Tl2GeTe5 (P4/mbm) | r²SCAN+rVV10 | density 7.19 g/cm³ | energy above competing phases -3 meV/atom | cohesive energy 2.85 eV/atom; vs observed: density = 7.34 g/cm³ (tetragonal, X-ray density)
PdPt4 (I4/m) | DFT (r2SCAN) | density 19.37 g/cm³ | energy above competing phases 3 meV/atom | cohesive energy 5.39 eV/atom | states at Fermi level 1.73 per eV per atom
MoGa₂O₆ (P4₂/mnm, no. 136) | DFT (r2SCAN) | density 5.93 g/cm³ | energy above competing phases 72 meV/atom | cohesive energy 5.16 eV/atom
InV₂C (P6₃/mmc, no. 194) | DFT (r2SCAN) | density 7.17 g/cm³ | cohesive energy 5.28 eV/atom | states at Fermi level 0.60 per eV per atom